DFT results

When Ta2Mo2Se5Te3 (space group P3m1) is calculated with rVV10, the density of states within about 0.4 eV of the Fermi energy is 0.436 states/eV per atom and the maximum local spin moment is 0.000 μ_B. We ran HSE06 hybrid DFT on the neutral point defect Ga$_{i}$ in Ba-In-Ga-Sn compound Ba$_{2}$In$_{3}$Ga$_{4}$Sn (space group P$\bar{4}$m2) (30-site supercell) and found that its density of states within about 0.4 eV of the Fermi energy is 0.261 states/eV per atom. When the Mg-Ag-In compound Mg$_{3}$AgIn$_{12}$ (space group P4/mmm) is calculated with DFT (PBEsol), the density of states within about 0.4 eV of the Fermi energy is 0.389 states/eV per atom. When the point defect Pb$_{In}$ (site 2 of 2) in ordered In$_{0.75}$Al$_{0.25}$As (space group R$\bar{3}$m) (sublattice concentration 1/12) is calculated with HSE06 hybrid DFT, the density of states within about 0.4 eV of the Fermi energy is 0.402 states/eV per atom. We ran DFT (PBEsol) on the Au-Ag-In compound Au$_{2}$Ag$_{2}$In (space group R3m) and found that its density of states within about 0.4 eV of the Fermi energy is 0.319 states/eV per atom. We ran r²SCAN+SOC on a neutral Ru-on-Nb antisite in Y3NbRu4 (space group P4/mmm) (32-atom cell) and found that its density of states within about 0.4 eV of the Fermi energy is 0.636 states/eV per atom. When the point defect Zn$_{As}$ (3-fold site) in calcium copper manganese arsenide (Ca$_{3}$Cu$_{2}$Mn$_{2}$As$_{4}$) (space group P$\bar{3}$m1) (sublattice concentration 1/12) is calculated with DFT (PBEsol), the density of states within about 0.4 eV of the Fermi energy is 0.388 states/eV per atom, the DOS spin polarization near E$_{F}$ is -1.72 % and the maximum local spin moment is 3.452 μ_B. When Ir substituting for Co (site 1 of 3) in Rh2Co5 (space group R-3m) (5% Ir) is calculated with r2SCAN meta-GGA, the density of states within about 0.4 eV of the Fermi energy is 0.950 states/eV per atom, the DOS spin polarization near E$_{F}$ is -59.66 %, the net spin magnetisation per cell is 42.67 μ_B and the maximum local spin moment is 2.096 μ_B. When the neutral point defect Ca$_{Ag}$ in Ca-Pt-Ag compound Ca$_{4}$Pt$_{3}$Ag (space group R$\bar{3}$m) (32-site supercell) is calculated with DFT (PBEsol), the density of states within about 0.4 eV of the Fermi energy is 0.366 states/eV per atom. When the neutral point defect B$_{Mn}$ in molybdenum manganese boride (MoMn$_{2}$B$_{4}$) (space group Immm) (35-site supercell) is calculated with r2SCAN meta-GGA, the density of states within about 0.4 eV of the Fermi energy is 0.353 states/eV per atom, the DOS spin polarization near E$_{F}$ is -3.51 %, the net spin magnetisation per cell is 18.27 μ_B and the maximum local spin moment is 2.343 μ_B. We ran DFT (PBEsol) on the neutral point defect V$_{Ge}$ (next to 8 Nb and 2 W) in niobium tungsten germanide (Nb$_{4}$WGe$_{3}$) (space group C2/c) (32-site supercell) and found that its density of states within about 0.4 eV of the Fermi energy is 0.582 states/eV per atom. When Sc substituting for Ti (site 1 of 3) in Ti5Rh4Pd (space group P4/mmm) (1 in 20) is calculated with r2SCAN meta-GGA, the density of states within about 0.4 eV of the Fermi energy is 1.069 states/eV per atom. We ran r²SCAN+SOC on the point defect N$_{S}$ in palladium tin sulfide (Pd$_{3}$Sn$_{2}$S$_{2}$) (space group I2$_{1}$3) (sublattice concentration 1/8) and found that its density of states within about 0.4 eV of the Fermi energy is 0.323 states/eV per atom. We ran vdW-DF3-opt1 on a neutral Se-on-Mo antisite in MoCu3Se4 (space group P-43m) (32-atom cell) and found that its density of states within about 0.4 eV of the Fermi energy is 0.651 states/eV per atom. We ran DFT (PBEsol) on a neutral Cu vacancy in NiCu2Al4 (space group I4/mmm) (28-atom cell) and found that its density of states within about 0.4 eV of the Fermi energy is 0.270 states/eV per atom. We ran r²SCAN+D3(BJ) on a neutral Ca vacancy in CaRu2C2 (space group I4/mmm) (25-atom cell) and found that its density of states within about 0.4 eV of the Fermi energy is 0.403 states/eV per atom.